First-principles data

formula & system & theory & remark & vacuum level shift relative to the unmodified surface, referenced to the electrostatic potential deep in the slab [eV] \\
\hline
hexagonal La$_{2}$O$_{3}$(0001) with 7.5 HBr nm⁻² adsorbed on the initially clean surface & 1.20 nm² cell & r2SCAN+rVV10 & a rebuilt layer, which a real surface needn't reach & 1.15 \\
(0001) face of 4H-SiC with one H on each top Si atom, after adsorbing 12.2 H atoms per nm² & 0.98 nm² cell & rev-vdW-DF2//r2SCAN+rVV10 & a rebuilt layer, which a real surface needn't reach; on the hexagonally stacked one of this polytype's two terraces; r2SCAN+rVV10 missed its lab check on level shifts & -0.56 \\
(0001)-oriented GaN with NH$_{2}$ (θ = 0.75) and NH$_{3}$ (θ = 0.25) preadsorbed on separate top Ga atoms, plus HF adsorbed at an areal density of 3.8 × 10¹⁴ cm⁻² & 1.05 nm² cell & r2SCAN+rVV10 & the polar slab has an unscreened field & 0.24 \\
initially clean α-Al$_{2}$O$_{3}$(1-102) after 1:2 replacement of oxygen by chlorine (4.1 O nm⁻² replaced) & 1.22 nm² cell & r2SCAN+rVV10 & a rebuilt layer, which a real surface needn't reach & 1.68 \\
surface formed by adsorbing HBr on bare rutile TiO$_{2}$(110) at an areal density of 7.8 nm⁻² & 1.15 nm² cell & r2SCAN+rVV10 & a rebuilt layer, which a real surface needn't reach; sensitive to the slab's thickness & 1.39 \\
Ge(100)-(2×1), with one Cl on each dimer atom, after replacing 4.7 Cl per nm² by F & 1.28 nm² cell & r2SCAN+rVV10 & this method missed its lab check on level shifts & 0.55 \\